{"formula": "bare Pt(111) slab", "case": "surface Pt atom (bonded to 9 Pt, and to Ti of the adsorbate; 0.2 Å above the adsorbate-free surface's top heavy atom; one of 2 alike) beside the adsorbed product of the step TiCl3* → TiCl2* + Cl* (earlier: TiCl4 dissociates at its bond to Cl), coverage 0.94 per nm²", "xc": "r2SCAN ΔSCF on r2SCAN+rVV10 geometries", "remark": "its lab check passed, but had no case like this; the program warned about the relaxation's electronic state; the product may have lower forms", "Pt 4f7/2 binding energy (referenced to the Fermi level, calibrated to one measured line) [eV]": 71.50, "Pt 4f7/2 binding energy shift relative to the substrate peak [eV]": 0.44, "ΔBE_initial(Pt 4f7/2) vs. substrate peak [eV]": 0.04, "final-state component of the Pt 4f7/2 CLS (referenced to the substrate line) [eV]": 0.40}